Calculated properties

[DFT (PBEsol)] Y2LuGaO (No. 123), at 15 gigapascals: volume per atom = 17 Å^3/atom
[rev-vdW-DF2] bismuth(III) sulfide (No. 167), uniaxial [0001] strain of +1.6%: E_strained − E_unstrained = 0.531 meV atom⁻¹, tension-positive uniaxial stress = 0.379 GPa
[r²SCAN+D3(BJ)-ATM] CaSnWO6 (No. 149) (remark: doubtful): hole effective mass mh* harmonically averaged over directions = 3.871 m_e
[DFT (PBEsol)] ordered MgYCuAs0.5P1.5 (No. 8): B0 = 83 GPa